DFT results

- CeNaSe$_{2}$ in R$\bar{3}$m: r²SCAN+rVV10 bulk/shear modulus ratio 1.60, compressional wave velocity 3.82 km s⁻¹, v$_{t}$ 2.23 km s⁻¹, average elastic wave velocity v$_{m}$ 2.48 km s⁻¹, Debye characteristic temperature 245 K, minimum phonon thermal conductivity 0.51 W/(m K)